We ran transition-state theory on r²SCAN+rVV10 on tetrakis(dimethylamido)hafnium adsorbed on a full inhibitor layer of butanethiol (bound by BuSH + OH* → C4H9S* + H2O; 3.8 per nm²), less one molecule per cell, on Ru(0001) surface covered by disordered RuO2 with 3.8 OH/nm² (Ru native-oxide model) (cell footprint 1.57 nm²) (remark: not checked against measurements; its electronic state is in doubt; one patch of a glass that a learned potential made; the reference layer relaxed to a lower form; with estimated vibrations) and found that its Arrhenius desorption activation energy of the intact molecule at 250 °C is 1.12 eV, its log10 of the frequency factor for molecular desorption in s⁻¹ at 250 °C is 19.1, its log10(k_des/s⁻¹) for molecular desorption at 150 °C is 5.8, its log10(k_des/s⁻¹) for molecular desorption at 250 °C is 8.3 and its log10(k_des/s⁻¹) for molecular desorption at 350 °C is 10.0.

When H2 adsorbed on amorphous TiO2 with 4.1 OH per nm², carrying the product of Mo(C6H6)2 → Mo(C6H6)* + C6H6 (1.46 nm² cell) is calculated with transition-state theory on optB88-vdW//r²SCAN+rVV10 (remark: not checked against measurements; one patch of a glass that a learned potential made; the precursor's own reaction is doubtful), the Arrhenius desorption activation energy of the intact molecule at 250 °C is 0.44 eV, the log10(k_des/s⁻¹) for molecular desorption at 150 °C is 10.2, the log10(k_des/s⁻¹) for molecular desorption at 250 °C is 11.2, the log10(k_des/s⁻¹) for molecular desorption at 350 °C is 11.9 and the log10(k_des/s⁻¹) for molecular desorption at 450 °C is 12.4.

We ran transition-state theory on HSE06-D3(BJ)//r²SCAN+rVV10 on H2O adsorbed on a full inhibitor layer of benzotriazole (bound by benzotriazole + OH* → C6H4N3* + H2O; 4.2 per nm²) on a-HfO2 with a surface OH coverage of 6.7 per nm² (cell footprint 1.19 nm²) (remark: r2SCAN+rVV10 missed its lab check on layers' densities and losses; one patch of a glass that a learned potential made) and found that its Arrhenius desorption activation energy of the intact molecule at 250 °C is 0.87 eV, its log10(k_des/s⁻¹) for molecular desorption at 150 °C is 6.2, its log10(k_des/s⁻¹) for molecular desorption at 250 °C is 8.2, its log10(k_des/s⁻¹) for molecular desorption at 350 °C is 9.5 and its log10(k_des/s⁻¹) for molecular desorption at 450 °C is 10.5.

We ran transition-state theory on r²SCAN+rVV10 on H2O adsorbed on a full inhibitor layer of benzenethiol (bound by PhSH → C6H5S* + ½ H2; 2.0 per nm²) on bare (110) face of tungsten (cell footprint 1.48 nm²) (remark: this method missed its lab check on layers' densities and losses) and found that its Arrhenius desorption activation energy of the intact molecule at 250 °C is 0.24 eV, its log10 of the frequency factor for molecular desorption in s⁻¹ at 250 °C is 14.5, its log10(k_des/s⁻¹) for molecular desorption at 150 °C is 11.6, its log10(k_des/s⁻¹) for molecular desorption at 250 °C is 12.1, its log10(k_des/s⁻¹) for molecular desorption at 350 °C is 12.5 and its log10(k_des/s⁻¹) for molecular desorption at 450 °C is 12.7.

We ran transition-state theory on rev-vdW-DF2//r²SCAN+rVV10 on MoO2Cl2 adsorbed on bare (110) face of copper (cell footprint 1.08 nm²) (remark: this method missed its lab check on desorption; a structure isn't fully relaxed) and found that its Arrhenius desorption activation energy of the intact molecule at 250 °C is 1.95 eV, its log10(k_des/s⁻¹) for molecular desorption at 150 °C is -5.6, its log10(k_des/s⁻¹) for molecular desorption at 250 °C is -1.2, its log10(k_des/s⁻¹) for molecular desorption at 350 °C is 1.8 and its log10(k_des/s⁻¹) for molecular desorption at 450 °C is 4.0.

When pentakis(dimethylamido)tantalum adsorbed on a full inhibitor layer of bis(dimethylamino)dimethylsilane (bound by SiMe2(NMe2)2 → SiC4H12N* + C2H6N*; 1.3 per nm²) on bare cubic TaN(100), distorted (1.54 nm² cell) is calculated with transition-state theory on optB88-vdW//r²SCAN+rVV10 (remark: not checked against measurements; its electronic state is in doubt; the ideal slab's distortion is peculiar to this cell; with estimated vibrations), the Arrhenius desorption activation energy of the intact molecule at 250 °C is 0.98 eV, the log10(k_des/s⁻¹) for molecular desorption at 150 °C is 7.9, the log10(k_des/s⁻¹) for molecular desorption at 250 °C is 10.2 and the log10(k_des/s⁻¹) for molecular desorption at 350 °C is 11.7.

When bis(ethylcyclopentadienyl)ruthenium adsorbed on a full inhibitor layer of diethyl sulfide (bound by Et2S → C2H5S* + C2H5*; 2.2 per nm²), less one molecule per cell, on bare TiN(100) (1.78 nm² cell) is calculated with transition-state theory on rev-vdW-DF2//r²SCAN+rVV10 (remark: not checked against measurements; with estimated vibrations), the Arrhenius desorption activation energy of the intact molecule at 250 °C is 0.95 eV, the log10(k_des/s⁻¹) for molecular desorption at 150 °C is 7.0, the log10(k_des/s⁻¹) for molecular desorption at 250 °C is 9.1 and the log10(k_des/s⁻¹) for molecular desorption at 350 °C is 10.6.

When tricarbonyl(trimethylenemethane)ruthenium adsorbed on a full inhibitor layer of (dimethylamino)trimethylsilane (bound by SiMe3(NMe2) → SiC3H9* + C2H6N*; 1.1 per nm²) on Ru(0001), with a quarter layer of O in hcp hollows (2×2) (1.76 nm² cell) is calculated with transition-state theory on optB88-vdW//r²SCAN+rVV10 (remark: not checked against measurements; the inhibitors move aside, over an unknown barrier; with estimated vibrations), the Arrhenius desorption activation energy of the intact molecule at 250 °C is 1.38 eV, the log10(k_des/s⁻¹) for molecular desorption at 150 °C is 4.2, the log10(k_des/s⁻¹) for molecular desorption at 250 °C is 7.4 and the log10(k_des/s⁻¹) for molecular desorption at 350 °C is 9.5.

When bis(ethylcyclopentadienyl)ruthenium adsorbed on a full inhibitor layer of (dimethylamino)dimethyl(3,3,3-trifluoropropyl)silane (bound by SiMe2(C2H4CF3)(NMe2) + H* → SiC5H10F3* + C2H7N; 2.1 per nm²), less one molecule per cell, on a-SiO2 with a surface OH coverage of 4.1 per nm² (cell footprint 1.45 nm²) is calculated with transition-state theory on r²SCAN+rVV10 (remark: not checked against measurements; one patch of a glass that a learned potential made; the slab has a lower form; with estimated vibrations), the Arrhenius desorption activation energy of the intact molecule at 250 °C is 1.04 eV, the log10 of the frequency factor for molecular desorption in s⁻¹ at 250 °C is 18.2, the log10(k_des/s⁻¹) for molecular desorption at 150 °C is 5.8, the log10(k_des/s⁻¹) for molecular desorption at 250 °C is 8.2 and the log10(k_des/s⁻¹) for molecular desorption at 350 °C is 9.8.

We ran transition-state theory on optB88-vdW//r²SCAN+rVV10 on bis(ethylcyclopentadienyl)ruthenium adsorbed on a full inhibitor layer of butanethiol (bound by BuSH → C4H9S* + H*; 4.4 per nm²) on bare NiSi(010), in the setting Pnma, whose b is the shortest axis (1.13 nm² cell) (remark: not checked against measurements; the slab has a lower form; with estimated vibrations) and found that its Arrhenius desorption activation energy of the intact molecule at 250 °C is 0.94 eV, its log10(k_des/s⁻¹) for molecular desorption at 150 °C is 7.0, its log10(k_des/s⁻¹) for molecular desorption at 250 °C is 9.1 and its log10(k_des/s⁻¹) for molecular desorption at 350 °C is 10.6.

We ran transition-state theory on r²SCAN+rVV10 on HfCl4 adsorbed on a full inhibitor layer of (dimethylamino)trimethylsilane (bound by SiMe3(NMe2) → SiC3H9* + C2H6N*; 1.1 per nm²), less one molecule per cell, on Mo(110), with half a layer of O in threefold hollows (2×1) (1.82 nm² cell) (remark: not checked against measurements; with estimated vibrations) and found that its Arrhenius desorption activation energy of the intact molecule at 250 °C is 2.47 eV, its log10 of the frequency factor for molecular desorption in s⁻¹ at 250 °C is 17.4, its log10(k_des/s⁻¹) for molecular desorption at 150 °C is -12.1, its log10(k_des/s⁻¹) for molecular desorption at 250 °C is -6.5 and its log10(k_des/s⁻¹) for molecular desorption at 350 °C is -2.6.

We ran transition-state theory on optB88-vdW//r²SCAN+rVV10 on MoO2Cl2 adsorbed on a full inhibitor layer of 3-hexyne (bound by hexyne + H* → C6H11*; 2.7 per nm²), less one molecule per cell, on a-WO3 surface (4.1 OH nm⁻²) representing the native oxide of tungsten (cell footprint 1.46 nm²) (remark: not checked against measurements; one patch of a glass that a learned potential made; with estimated vibrations) and found that its Arrhenius desorption activation energy of the intact molecule at 400 °C is 0.57 eV, its log10(k_des/s⁻¹) for molecular desorption at 250 °C is 10.9, its log10(k_des/s⁻¹) for molecular desorption at 400 °C is 12.2 and its log10(k_des/s⁻¹) for molecular desorption at 550 °C is 12.9.

When MoO2Cl2 adsorbed on a full inhibitor layer of butylsilane (bound by SiH3(nBu) + H* → SiC4H11* + H2; 2.7 per nm²), less one molecule per cell, on amorphous Al2O3 with 7.2 OH per nm² (1.11 nm² cell) is calculated with transition-state theory on r²SCAN+rVV10 (remark: not checked against measurements; one patch of a glass that a learned potential made; the slab has a lower form; with estimated vibrations), the Arrhenius desorption activation energy of the intact molecule at 400 °C is 0.80 eV, the log10 of the frequency factor for molecular desorption in s⁻¹ at 400 °C is 18.2, the log10(k_des/s⁻¹) for molecular desorption at 250 °C is 10.5 and the log10(k_des/s⁻¹) for molecular desorption at 400 °C is 12.3.

We ran transition-state theory on HSE06-D3(BJ)//r²SCAN+rVV10 on bis(cyclopentadienyl)ruthenium adsorbed on (2×1)-reconstructed Si0.5Ge0.5(100) with each dimer atom capped by one H (cell footprint 1.22 nm²) (remark: not checked against measurements; one random arrangement of the alloy) and found that its Arrhenius desorption activation energy of the intact molecule at 250 °C is 0.60 eV, its log10(k_des/s⁻¹) for molecular desorption at 150 °C is 9.1, its log10(k_des/s⁻¹) for molecular desorption at 250 °C is 10.5, its log10(k_des/s⁻¹) for molecular desorption at 350 °C is 11.4 and its log10(k_des/s⁻¹) for molecular desorption at 450 °C is 12.0.

When tetrakis(dimethylamido)hafnium adsorbed on a full inhibitor layer of aniline (bound by aniline → aniline*; 1.3 per nm²), less one molecule per cell, on bare (111) face of iridium (cell footprint 1.59 nm²) is calculated with transition-state theory on r²SCAN+rVV10 (remark: not checked against measurements; with estimated vibrations), the Arrhenius desorption activation energy of the intact molecule at 250 °C is 3.31 eV, the log10 of the frequency factor for molecular desorption in s⁻¹ at 250 °C is 24.5, the log10(k_des/s⁻¹) for molecular desorption at 150 °C is -14.9, the log10(k_des/s⁻¹) for molecular desorption at 250 °C is -7.3 and the log10(k_des/s⁻¹) for molecular desorption at 350 °C is -2.3.